Simulation summary

Ni3GeS (Pnma) (wavelength: 633, thickness: 10) was studied in r2SCAN+rVV10, for the best-conducting or the mean polarisation (remark: above a zero of ε1 at 0.25 eV that is too damped to count), where its lowest plasmon excitation energy (polarization-averaged or polarized along the best-conducting direction) equals 19.93 eV.
Within r2SCAN, for the best-conducting or the mean polarisation, Zr4MgN5 (I4/m) (wavelength: 633, thickness: 10) is found to have a lowest plasmon excitation energy (polarization-averaged or polarized along the best-conducting direction) of 2.78 eV.
ThRu2Ge2 (I4/mmm) was studied in r2SCAN, for the best-conducting or the mean polarisation (remark: above a zero of ε1 at 1.74 eV that is too damped to count), where its lowest plasmon excitation energy (polarization-averaged or polarized along the best-conducting direction) equals 16.35 eV.
Within r2SCAN, for the best-conducting or the mean polarisation, Bi3Y4Te (R-3m) (remark: above a zero of ε1 at 0.85 eV that is too damped to count) is found to have a lowest plasmon excitation energy (polarization-averaged or polarized along the best-conducting direction) of 15.21 eV.
monoclinic TaTe2 (C2/m) was studied in r2SCAN, for the best-conducting or the mean polarisation (remark: above a zero of ε1 at 1.57 eV that is too damped to count), where its lowest plasmon excitation energy (polarization-averaged or polarized along the best-conducting direction) equals 18.88 eV.
Within r2SCAN, for the best-conducting or the mean polarisation, Ti2SbP (P6_3/mmc) (remark: above a zero of ε1 at 0.32 eV that is too damped to count) is found to have a lowest plasmon excitation energy (polarization-averaged or polarized along the best-conducting direction) of 18.82 eV.
Sc3C2 (R-3m) was studied in r2SCAN+rVV10, for the best-conducting or the mean polarisation (remark: above a zero of ε1 at 0.56 eV that is too damped to count), where its lowest plasmon excitation energy (polarization-averaged or polarized along the best-conducting direction) equals 6.55 eV.
Within r2SCAN, for the best-conducting or the mean polarisation, Hf2Se (P63/mmc) (remark: above a zero of ε1 at 0.51 eV that is too damped to count) is found to have a lowest plasmon excitation energy (polarization-averaged or polarized along the best-conducting direction) of 19.02 eV.
Bi6In2Sr5 (Pbam) was studied in r2SCAN+rVV10, for the best-conducting or the mean polarisation (remark: above a zero of ε1 at 0.45 eV that is too damped to count), where its lowest plasmon excitation energy (polarization-averaged or polarized along the best-conducting direction) equals 11.21 eV.
Within r2SCAN, for the best-conducting or the mean polarisation, PtGe2 (Pnnm) (wavelength: 633, thickness: 10) (remark: above a zero of ε1 at 1.62 eV that is too damped to count) is found to have a lowest plasmon excitation energy (polarization-averaged or polarized along the best-conducting direction) of 17.55 eV.
CaSb2 (C2/m) was studied in r2SCAN+rVV10, for the best-conducting or the mean polarisation (remark: above a zero of ε1 at 0.76 eV that is too damped to count), where its lowest plasmon excitation energy (polarization-averaged or polarized along the best-conducting direction) equals 13.43 eV.
Within r2SCAN, for the best-conducting or the mean polarisation, Fe2Zr4N (Fd-3m) (remark: above a zero of ε1 at 0.54 eV that is too damped to count) is found to have a lowest plasmon excitation energy (polarization-averaged or polarized along the best-conducting direction) of 17.22 eV.